- BiO$_{4}$Te [Cc]: DFT (r2SCAN) hole effective mass at 4° from the a axis 0.86 m_0, effective mass of holes in the b direction 2.6 m_0, effective mass of holes at 4° to the ab-plane normal 4.2 m_0
- O$_{8}$TbTlW$_{2}$ [C2/c]: DFT (r2SCAN) effective mass of holes in the b direction 1.3 m_0, hole eff. mass (5° from [10−1]) 1.5 m_0, hole eff. mass (21° from [101]) 1.8 m_0
- Cl$_{6}$MoNa [P4$_{2}$/m]: r2SCAN+U+rVV10 basal-plane hole effective mass 15 m_0, effective mass of holes in the c direction 4.2 m_0
- C$_{9}$H$_{13}$Cl$_{2}$N$_{3}$O$_{4}$PtS [P-1]: r2SCAN+rVV10 hole effective mass at 12° from the b axis 7.1 m_0, hole effective mass at 16° from the normal to the bc plane 20 m_0
- C$_{15}$H$_{10}$F$_{3}$NO$_{2}$ [P2$_{1}$]: r2SCAN+rVV10 effective mass of holes at 2° to the c-axis 1.6 m_0, effective mass of holes in the b direction 2.0 m_0
- P$_{4}$Sr [P2$_{1}$/c]: r2SCAN+rVV10 hole effective mass at 19° from the a axis 0.34 m_0, effective mass of holes at 19° to the ab-plane normal 0.53 m_0, effective mass of holes in the b direction 0.85 m_0
- BiGa$_{2}$Se$_{4}$ [P4/nnc]: r2SCAN+rVV10 basal-plane hole effective mass 0.74 m_0, effective mass of holes in the c direction 2.7 m_0
- CsKMoSe$_{4}$ [P2$_{1}$/m]: r2SCAN+rVV10 effective mass of holes in the b direction 0.53 m_0, hole effective mass at 3° from the a axis 0.98 m_0, effective mass of holes at 3° to the ab-plane normal 31 m_0
- AgPO4 [C2/c]: DFT (r2SCAN) hole eff. mass (4° from [10−1]) 1.9 m_0, hole eff. mass (6° from [101]) 10 m_0, effective mass of holes in the b direction 12 m_0
- AcFeO$_{6}$Pb$_{2}$ [R3]: r2SCAN+U basal-plane hole effective mass 2.5 m_0, effective mass of holes in the c direction 1.8 m_0
- H [P6$_{3}$/mmc]: r2SCAN+rVV10 basal-plane hole effective mass 11 m_0, effective mass of holes in the c direction 2.4 m_0
- Bi$_{3}$KLi$_{2}$S$_{6}$ [C2/m]: DFT (r2SCAN) effective mass of holes in the b direction 0.57 m_0, effective mass of holes at 4° to the ab-plane normal 2.5 m_0, hole effective mass at 4° from the a axis 6.8 m_0